{"formula": "post-reaction complex of the ligand exchange ReCl5 + AlH3 → ReHCl4 + AlH2Cl in the gas phase", "case": "S = 1", "xc": "PBE0-D3(BJ)//ωB97X-D3(BJ)", "remark": "not checked against measurements; strong spin-orbit coupling is left out", "enthalpy at 298 K relative to the separated reactants [kJ/mol]": -281.5}